DFT results

According to HSE06 hybrid DFT, the (100) surface of InAl2As3 in Pmn21 (6.2 Å film) has a surface energy of 0.74 J/m^2.